DFT results

* Ge₂InSbTe₅ in No. 156, +3% uniaxial strain along [1-100]: rVV10 energy difference ΔE with respect to the unstrained lattice 3.400 meV atom⁻¹, uniaxial stress σ (positive in tension) 1.208 GPa
* VSnS₄ in No. 156, +1% biaxial strain in the (0001) plane: PET-OMat-S+D3(BJ) (machine-learned potential) energy difference ΔE with respect to the unstrained lattice 1.696 meV atom⁻¹, mean in-plane stress σ∥ (positive = tensile) 1.353 GPa